Simulation summary

Q: What does r2SCAN+rVV10 give for C6H4KN3O3S (space group P212121, no. 19)?
A: The electron density of states mass is 11 m_e, the effective density of conduction states at 300 K is 9.1e+20 per cm³, the distance to the next conduction band is 0.00 eV, the hole mass is 9.6 m_e, the hole density of states mass is 7.7 m_e and the effective density of valence states at 300 K is 5.4e+20 per cm³.

Task: estimate the r²SCAN result for Cu5Si (pentacopper silicide) (space group Cm, no. 8).
Answer: width of hyperbolic range 0.00 eV and mean interband ε2 from 800 to 2500 nm 45

Task: estimate the r²SCAN result for La2Au4Al3 (space group Cmce, no. 64).
Answer: formation energy -0.72 eV/atom

Task: estimate the r2SCAN+rVV10 result for CsCuZrBr6 (space group C2, no. 5).
Answer: calculated least direct gap 1.97 eV

Q: What does r²SCAN give for LaRuZn (space group P-62m)?
A: The volume is 20.0 Å³/atom.

Task: estimate the HSE06 result for CeNiBeP2 (space group I-4m2, no. 119).
Answer: sizes of the largest moments within atomic spheres (Ce) 0.98 μB

Q: What does r²SCAN give for FrNa2F3 (space group I4/mmm, no. 139)?
A: The mean electron effective mass is 0.43 m_e.

Task: estimate the r²SCAN result for TaNb2O6 (space group P42/mnm, no. 136).
Answer: states at the Fermi level per eV per atom of its element (Ta 5d) 0.32, states at the Fermi level per eV per atom of its element (Nb 4d) 0.73 and states at the Fermi level per eV per atom of its element (O 2p) 0.054

Task: estimate the r2SCAN+U result for Pb8MnFe2F24 (space group P21/c, no. 14).
Answer: electron density of states mass 24 m_e, effective density of conduction states at 300 K 2.9e+21 per cm³, distance to the next conduction band of its spin 0.00 eV, distance to the conduction bottom of the other spin 1.83 eV, hole density of states mass 10 m_e and effective density of valence states at 300 K 8e+20 per cm³

Task: estimate the r2SCAN + spin-orbit coupling result for Rb2BaAs2O6 (space group C2/m, no. 12).
Answer: valence spin splitting 0.00 meV, valence spin splitting coefficient α 0.00 eV Å, conduction spin splitting 0.00 meV and conduction spin splitting coefficient α 0.00 eV Å

Q: What does r2SCAN+rVV10 shifted to the HSE06 gap give for SrCa8As6 (space group R-3, no. 148)?
A: The refractive index at long wavelengths is 2.65, the electronic permittivity is 7.00, the refractive index at 589 nm is 3.05, the birefringence at long wavelengths is 0.059, the birefringence at 589 nm is 0.120 and the onset of direct absorption at 1 per μm is 2.60 eV.

Q: What does r2SCAN+rVV10 give for CsRb2ScCl6 (space group P21/c, no. 14)?
A: The electron density of states mass is 5.4 m_e, the effective density of conduction states at 300 K is 3.2e+20 per cm³, the distance to the next conduction band is 0.00 eV, the hole mass is 8.9 m_e, the hole density of states mass is 12 m_e and the effective density of valence states at 300 K is 1.1e+21 per cm³.

Q: What does r²SCAN give for La3Pd5Ge (space group Imma, no. 74)?
A: The formation energy is -0.89 eV/atom.

Q: What does r2SCAN+rVV10 give for C14H9ClN2O2 (space group P21, no. 4)?
A: The electron mass (along b) is 7.9 m_e and the electron mass (at 11° from c) is 13 m_e.

Q: What does r²SCAN give for Zr2VPd4As4 (space group Pm, no. 6)?
A: The states at the Fermi level is 0.33 per eV per atom.

Task: estimate the r2SCAN+rVV10 result for C6H10N8O12Sr (space group C2/c, no. 15).
Answer: elastic constant (C46) 1.8 GPa

Task: estimate the r2SCAN+rVV10 result for Ba2Cd2O2TeSe (space group P3m1, no. 156).
Answer: nearest neighbours (Cd–O) 2.12 Å, nearest neighbours (Ba–O) 2.59 Å, nearest neighbours (Cd–Se) 2.69 Å and nearest neighbours (Cd–Te) 2.80 Å

Task: estimate the r²SCAN result for Y2Au3Ga4Al (space group P-4m2, no. 115).
Answer: states at the Fermi level 0.35 per eV per atom

Task: estimate the r²SCAN result for TiAu4 (space group Immm, no. 71).
Answer: states at Fermi level with spin-orbit coupling 0.48 per eV per atom

Task: estimate the r²SCAN result for ZrFePt6 (space group P4/mmm).
Answer: states at Fermi level with spin-orbit coupling 0.51 per eV per atom and cohesive energy with spin-orbit coupling 5.81 eV/atom

Q: What does r²SCAN give for Ba2Zr3O8 (space group C2/m, no. 12)?
A: The elastic constant (C11) is 141 GPa, the elastic constant (C12) is 57.8 GPa, the elastic constant (C13) is 78.8 GPa, the elastic constant (C22) is 206 GPa, the elastic constant (C23) is 99.2 GPa and the elastic constant (C33) is 186 GPa.

Q: What does r²SCAN give for Ba2SiN2 (space group Cmce)?
A: The elastic constant (C44) is 20.2 GPa, the elastic constant (C55) is 8.8 GPa and the elastic constant (C66) is 21.3 GPa.

Task: estimate the r2SCAN+rVV10 shifted to the HSE06 gap result for WMoTe3Se (space group P3m1, no. 156).
Answer: calculated onset above band gap 0.75 eV, onset of direct absorption at 10 per μm 1.67 eV, direct absorption at 589 nm 30 per μm and efficiency of an ideal solar cell 0.5 μm thick by direct absorption 11.4 %

Task: estimate the r²SCAN result for Cu5Zn4Al (space group P4/mmm, no. 123).
Answer: unscreened plasma energy of free electrons 8.37 eV, least unscreened plasma energy over polarisations 8.04 eV, lowest plasmon 14.04 eV, plasmonic quality −ε1/ε2 at 633 nm 1.4, sunlight absorbed by an opaque piece 23 % and daylight through a 10 nm film 37 %

Task: estimate the r²SCAN result for Am4Se7S (space group P1).
Answer: states at Fermi level with spin-orbit coupling 1.13 per eV per atom

Task: estimate the r2SCAN+rVV10 result for Sr4Bi2N (space group I4/mmm, no. 139).
Answer: colour CIELAB (L*) 53, colour CIELAB (a*) -2, colour CIELAB (b*) -13 and colour CIELAB (C*) 13

Q: What does r2SCAN+U give for SrCo2SbF8 (space group P-1, no. 2)?
A: The log moment slope with log volume is 0.06 and the hydrostatic bulk modulus is 56.0 GPa.

Q: What does r²SCAN give for Sc3Cu6Ga5 (space group Immm, no. 71)?
A: The absorption of a small sphere in water (400 to 700 nm) is 20 μm²/μm³ and the absorption of a small sphere in water (700 to 1350 nm) is 5.1 μm²/μm³.

Task: estimate the r²SCAN result for TiTaB (space group Cmcm).
Answer: mean interband ε2 from 800 to 2500 nm 24

Task: estimate the r²SCAN result for Mg2RhAg (space group P4/mmm, no. 123).
Answer: unscreened plasma energy of free electrons 6.07 eV, least unscreened plasma energy over polarisations 3.74 eV, lowest plasmon 10.59 eV, plasmonic quality −ε1/ε2 at 633 nm 0.50, sunlight absorbed by an opaque piece 33 % and daylight through a 10 nm film 34 %

Task: estimate the r2SCAN+rVV10 shifted to the HSE06 gap result for RbMnPuS3 (space group Cmcm, no. 63).
Answer: refractive index at 589 nm (along a) 2.53, refractive index at 589 nm (along b) 2.10 and refractive index at 589 nm (along c) 2.56

Q: What does r²SCAN give for CaLa2Ni2 (space group Cmmm, no. 65) (remark: metallic, and in good metals electrons carry most of the heat)?
A: The electronic thermal conductivity by Wiedemann Franz at 300 K is 12 W/(m K), the bulk over shear modulus is 3.02, the longitudinal sound speed is 3.16 km/s, the transverse sound speed is 1.51 km/s, the mean sound speed is 1.70 km/s, the Debye temperature is 169 K and the minimum lattice thermal conductivity is 0.38 W/(m K).